Ni1 Sb2 U1 (P4/nmm, No. 129) / r2SCAN+rVV10 / largest atomic moment: 2.35 μB / magnetisation: 0.00 T / size of the spin polarisation at Fermi level: 0.00 % / lead of parallel spins over the best other order: -43 meV per magnetic atom